First-principles data

## amorphous In-Ga-Zn-O (In:Ga:Zn = 1:4:1), O atom (bonded to 1 In and 2 Ga; 2.44 Å from the defect) at an O vacancy holding one H (charge +1; as H on metal; the missing O was bonded to 2 Ga and 1 Zn; nearest metals Ga at 1.7 Å, Ga at 2.2 Å, Zn at 2.7 Å, Ga at 2.9 Å and Ga at 3.5 Å)
HSE06 on r2SCAN geometries results
remark: such values missed their lab check; a learned potential made the glass
quadrupole coupling C_Q of ¹⁷O: 5.06 MHz

## a-In-Ga-O (cation ratio In:Ga = 1:2), O atom (bonded to 1 In and 2 Ga; 3.31 Å from the defect) at an O vacancy holding two H (charge +2; as one H on metal and a hydroxyl; the missing O was bonded to 3 Ga; nearest metals Ga at 1.8 Å, Ga at 2.3 Å, Ga at 2.7 Å, Ga at 3.0 Å and Ga at 3.0 Å)
LAK on r2SCAN geometries results
remark: such values missed their lab check; a learned potential made the glass
quadrupole coupling C_Q of ¹⁷O: 4.42 MHz

## amorphous In-Ga-Zn-O (In:Ga:Zn = 1:2:1), O atom (bonded to 1 In and 2 Ga at 1.85 to 2.20 Å), quenched, defect-free, sample ID 6
r2SCAN with semicore states results
remark: such values missed their lab check; a learned potential made the glass
quadrupole coupling C_Q of ¹⁷O: 2.89 MHz

## a-In-Ga-O (cation ratio In:Ga = 1:5), O atom (bonded to 3 Ga; 2.48 Å from the defect) at an O vacancy holding two H (charge 0; as two H on metals; the missing O was bonded to 1 In and 2 Ga; nearest metals Ga at 2.0 Å, In at 2.0 Å, Ga at 2.4 Å, Ga at 3.0 Å and Ga at 3.2 Å)
HSE06 on r2SCAN geometries results
remark: such values missed their lab check; a learned potential made the glass
quadrupole coupling C_Q of ¹⁷O: 4.30 MHz